r2SCAN+U run on Ba2CuUO6 (space group I4/m) finished: per-atom electron population of the occupied Ba(5p) states = 5.9, centroid of the occupied Ba 5p PDOS (E_VBM = 0) = -11.49 eV, per-atom electron population of the occupied Cu(3d) states = 9.2, centroid of the occupied Cu 3d PDOS (E_VBM = 0) = -3.55 eV, per-atom electron population of the occupied U(6d) states = 1.9, centroid of the occupied U 6d PDOS (E_VBM = 0) = -3.71 eV
r2SCAN+rVV10 run on C21H14BrClN2 (space group P-1) finished: ⟨q_Bader⟩(C) = 0.05 e, ⟨q_Bader⟩(H) = 0.07 e, ⟨q_Bader⟩(N) = -0.80 e, ⟨q_Bader⟩(Br) = -0.08 e, ⟨q_Bader⟩(Cl) = -0.26 e
r2SCAN meta-GGA run on Mg2Rh5InSi2 (space group P4/mbm) finished: resistivity–mean free path product along the worst axis = 54.3 ×10⁻¹⁶ Ω m²
r2SCAN+rVV10 run on 4Hb-TaS2 finished: per-atom electron population of the occupied Ta(5d) states = 3.8, per-atom electron population of the occupied S(3p) states = 4.4, S 3p-band center vs. EF (occupied states) = -3.75 eV
r2SCAN meta-GGA run on Ba2PtAu3In4 (space group P-4m2) finished: ⟨q_Bader⟩(Ba) = 1.34 e, ⟨q_Bader⟩(Pt) = -1.09 e, ⟨q_Bader⟩(Au) = -1.08 e, ⟨q_Bader⟩(In) = 0.41 e
r2SCAN meta-GGA run on Sr3Ge4Si2 (space group C2/m) finished: unscreened intraband plasma energy = 3.86 eV, minimum unscreened plasma energy over polarizations = 2.88 eV, lowest plasmon energy ħω_pl = 13.29 eV, plasmonic FOM (−Re ε/Im ε) at 633 nm = 0.12, solar absorptivity of the opaque material = 48 %, fraction of daylight transmitted by a 10-nm-thick film = 41 %
r2SCAN meta-GGA run on Ca2Ir3Ga (space group R-3m) finished: unscreened intraband plasma energy = 3.46 eV, minimum unscreened plasma energy over polarizations = 3.13 eV, lowest plasmon energy ħω_pl = 11.54 eV, plasmonic FOM (−Re ε/Im ε) at 633 nm = 0.34, solar absorptivity of the opaque material = 36 %, fraction of daylight transmitted by a 10-nm-thick film = 22 %
r2SCAN meta-GGA run on V3Fe5 (space group Im-3m) finished: ⟨q_Bader⟩(V) = 0.82 e, ⟨q_Bader⟩(Fe) = -0.49 e
r2SCAN meta-GGA run on ScMn6Ge6 (space group P6/mmm) finished: per-atom electron population of the occupied Ge(4p) states = 3.0, Ge 4p-band center vs. EF (occupied states) = -3.61 eV
r2SCAN meta-GGA run on HfTi2Ga2 (space group P4/mbm) finished: ⟨q_Bader⟩(Hf) = 0.65 e, ⟨q_Bader⟩(Ti) = 1.05 e, ⟨q_Bader⟩(Ga) = -1.38 e
HSE06 hybrid DFT run on Na6Mn3Br14 (space group P3) finished: calculated bandgap = 1.28 eV
r2SCAN shifted to the HSE06 gap run on Ag2ZnP2O7 (space group P4_2/mnm) finished: refractive index for 589 nm light polarised normal to the c axis = 1.72, refractive index for 589 nm light polarised parallel to the c-axis = 1.74